DFT results

gaseous ZrCl3(SMe), name: trichloro(methanethiolato)zirconium
functional: r2SCAN-D4//ωB97X-D3(BJ)
remark: not checked against measurements
vertical ionization energy: 9.59 eV
adiabatic ionization energy: 9.09 eV
vertical electron affinity: 0.86 eV
adiabatic electron affinity: 1.43 eV
anion vertical detachment energy: 1.82 eV

gaseous SiF3(Me-amd), name: (N,N'-dimethylacetamidinato)trifluorosilane
functional: B2GP-PLYP-D3(BJ)//ωB97X-D3(BJ)
remark: not checked against measurements
vertical ionization energy: 8.94 eV
adiabatic ionization energy: 8.56 eV

gaseous NiPr, name: isopropylnitrene
functional: PBE0-D3(BJ)//ωB97X-D3(BJ)
remark: not checked against measurements
vertical ionization energy: 10.26 eV
adiabatic ionization energy (the cation is rearranged): 6.35 eV
vertical electron affinity: 0.04 eV
anion vertical detachment energy: 0.26 eV

gaseous YCl2(NHMe), name: dichloro(methylamido)yttrium
functional: B2GP-PLYP-D3(BJ)//ωB97X-D3(BJ)
remark: not checked against measurements
vertical ionization energy: 9.09 eV
adiabatic ionization energy: 8.35 eV
vertical electron affinity: 0.83 eV
adiabatic electron affinity: 0.99 eV
anion vertical detachment energy: 1.17 eV

gaseous ZrCpBr, name: bromo(cyclopentadienyl)zirconium
functional: r2SCAN-D4//ωB97X-D3(BJ)
remark: not checked against measurements
vertical ionization energy: 6.46 eV
adiabatic ionization energy: 6.43 eV
vertical electron affinity: 0.86 eV

gaseous Ru(dmae), name: (2-dimethylaminoethoxo)ruthenium
functional: ωB97M-V//ωB97X-D3(BJ)
remark: not checked against measurements; a ground state's spin is unsure
vertical ionization energy: 5.75 eV
adiabatic ionization energy: 5.70 eV
adiabatic electron affinity: 0.40 eV

gaseous (CF3)2C=CH2, name: hexafluoroisobutene
functional: B2GP-PLYP-D3(BJ)//ωB97X-D3(BJ)
vertical ionization energy: 11.94 eV
adiabatic ionization energy: 11.43 eV
adiabatic electron affinity: 0.36 eV

gaseous Si(NH2)(NMe2), name: amido(dimethylamido)silicon
functional: CCSD(T)//ωB97X-D3(BJ)
remark: not checked against measurements
vertical ionization energy: 8.51 eV
adiabatic ionization energy: 7.95 eV

gaseous MoCpF2, name: (cyclopentadienyl)difluoromolybdenum
functional: B2GP-PLYP-D3(BJ)//ωB97X-D3(BJ)
remark: not checked against measurements; a ground state's spin is unsure
vertical ionization energy: 7.63 eV
adiabatic ionization energy: 7.02 eV
vertical electron affinity: 1.08 eV
adiabatic electron affinity: 1.34 eV

gaseous SnBrI2, name: bromodiiodotin
functional: CCSD(T)//ωB97X-D3(BJ)
remark: not checked against measurements
vertical ionization energy: 8.38 eV
adiabatic ionization energy: 7.81 eV
adiabatic electron affinity: 3.96 eV

gaseous Ge(O)Me2, name: dimethyloxogermanium
functional: ωB97M-V//ωB97X-D3(BJ)
remark: not checked against measurements
vertical ionization energy: 9.10 eV
adiabatic ionization energy: 8.75 eV
adiabatic electron affinity: 0.66 eV
anion vertical detachment energy: 1.61 eV

gaseous Sc(NH2)2, name: diamidoscandium
functional: ωB97M-V//ωB97X-D3(BJ)
remark: not checked against measurements
vertical ionization energy: 5.81 eV
adiabatic ionization energy: 5.71 eV
vertical electron affinity: 0.56 eV
adiabatic electron affinity: 0.63 eV
anion vertical detachment energy: 0.61 eV

gaseous NbO(OMe)3, name: trimethoxooxoniobium
functional: PBE0-D3(BJ)//ωB97X-D3(BJ)
remark: not checked against measurements
vertical ionization energy: 9.73 eV
adiabatic ionization energy: 9.33 eV
adiabatic electron affinity: 0.04 eV
anion vertical detachment energy: 1.14 eV

gaseous Cu(CO)3, name: tricarbonylcopper
functional: B2GP-PLYP-D3(BJ)//ωB97X-D3(BJ)
remark: not checked against measurements
vertical ionization energy: 6.12 eV
adiabatic ionization energy: 6.11 eV
vertical electron affinity: 0.86 eV
adiabatic electron affinity: 1.08 eV
anion vertical detachment energy: 1.08 eV

gaseous CrOF3, name: trifluorooxochromium
functional: PBE0-D3(BJ)//ωB97X-D3(BJ)
remark: not checked against measurements; the double hybrid and the other functionals disagree
vertical ionization energy: 11.85 eV
adiabatic ionization energy: 11.40 eV
vertical electron affinity: 3.24 eV
adiabatic electron affinity: 3.87 eV
anion vertical detachment energy: 4.51 eV

gaseous IrF(NH2), name: amidofluoroiridium
functional: PBE0-D3(BJ)//ωB97X-D3(BJ)
remark: not checked against measurements; a ground state's spin is unsure
vertical ionization energy: 9.00 eV
adiabatic ionization energy: 8.98 eV
vertical electron affinity: 1.51 eV
adiabatic electron affinity: 1.83 eV

gaseous GaMe2(nPr), name: dimethyl(propyl)gallium
functional: ωB97M-V//ωB97X-D3(BJ)
vertical ionization energy: 9.05 eV

gaseous BH3(AsH3), name: (arsine)trihydridoboron
functional: PBE0-D3(BJ)//ωB97X-D3(BJ)
remark: not checked against measurements
vertical ionization energy: 11.02 eV
adiabatic ionization energy: 9.37 eV
adiabatic electron affinity (the anion is in loosely held pieces): 0.45 eV
anion vertical detachment energy (the anion is in loosely held pieces): 2.66 eV

gaseous MnCl(CO)3, name: tricarbonylchloromanganese
functional: ωB97M-V//ωB97X-D3(BJ)
remark: not checked against measurements; the double hybrid and the other functionals disagree
vertical ionization energy: 9.24 eV
anion vertical detachment energy: 2.21 eV

gaseous PH2(NEtMe), name: (ethylmethylamino)phosphine
functional: ωB97M-V//ωB97X-D3(BJ)
remark: not checked against measurements
vertical ionization energy: 8.55 eV
adiabatic ionization energy: 7.75 eV

gaseous TaO(OH)2, name: dihydroxooxotantalum
functional: PBE0-D3(BJ)//ωB97X-D3(BJ)
remark: not checked against measurements
vertical ionization energy: 8.32 eV
adiabatic ionization energy: 7.75 eV
vertical electron affinity: 0.94 eV
adiabatic electron affinity: 1.05 eV
anion vertical detachment energy: 1.17 eV

gaseous In(OH)2, name: dihydroxoindium
functional: B2GP-PLYP-D3(BJ)//ωB97X-D3(BJ)
remark: not checked against measurements
vertical ionization energy: 8.55 eV
adiabatic ionization energy: 7.71 eV
vertical electron affinity: 1.93 eV
adiabatic electron affinity: 2.42 eV
anion vertical detachment energy: 2.75 eV

gaseous HfMeF, name: fluoro(methyl)hafnium
functional: r2SCAN-D4//ωB97X-D3(BJ)
remark: not checked against measurements; the spin-orbit correction may lower a closed shell slightly too much
vertical ionization energy: 7.04 eV
adiabatic ionization energy: 6.76 eV
vertical electron affinity: 0.57 eV
adiabatic electron affinity: 0.59 eV

gaseous PH2(OtBu), name: (tert-butoxy)phosphine
functional: CCSD(T)//ωB97X-D3(BJ)
remark: not checked against measurements
vertical ionization energy: 9.52 eV
adiabatic ionization energy: 8.43 eV

gaseous Ta(CF3)Cl4, name: tetrachloro(trifluoromethyl)tantalum
functional: ωB97M-V//ωB97X-D3(BJ)
remark: not checked against measurements
vertical ionization energy: 11.05 eV
adiabatic ionization energy: 9.14 eV
vertical electron affinity: 2.42 eV
adiabatic electron affinity: 2.91 eV
anion vertical detachment energy: 3.36 eV

gaseous Mo(N2), name: (dinitrogen)molybdenum
functional: B2GP-PLYP-D3(BJ)//ωB97X-D3(BJ)
vertical ionization energy: 6.92 eV

gaseous SiBr(NMe2), name: bromo(dimethylamido)silicon
functional: PBE0-D3(BJ)//ωB97X-D3(BJ)
remark: not checked against measurements
vertical ionization energy: 8.79 eV
adiabatic ionization energy: 8.32 eV
adiabatic electron affinity: 0.51 eV
anion vertical detachment energy: 1.40 eV

gaseous Mo(EtCp), name: (ethylcyclopentadienyl)molybdenum
functional: PBE0-D3(BJ)//ωB97X-D3(BJ)
vertical ionization energy: 5.94 eV

gaseous GeMe3(OSiMe3), name: trimethyl(trimethylsiloxy)germane
functional: r2SCAN-D4//ωB97X-D3(BJ)
remark: not checked against measurements
vertical ionization energy: 8.79 eV
adiabatic ionization energy: 8.49 eV

gaseous SiCpH3, name: (cyclopentadienyl)silane
functional: B2GP-PLYP-D3(BJ)//ωB97X-D3(BJ)
remark: not checked against measurements
vertical ionization energy: 8.51 eV
adiabatic ionization energy: 8.17 eV

gaseous Al(vinyl), name: vinylaluminium
functional: ωB97M-V//ωB97X-D3(BJ)
remark: not checked against measurements
vertical ionization energy: 7.92 eV
adiabatic ionization energy: 7.81 eV

gaseous ZrMeF3, name: trifluoro(methyl)zirconium
functional: B2GP-PLYP-D3(BJ)//ωB97X-D3(BJ)
remark: not checked against measurements
vertical ionization energy: 10.66 eV
adiabatic ionization energy: 9.70 eV
adiabatic electron affinity: 0.33 eV
anion vertical detachment energy: 1.37 eV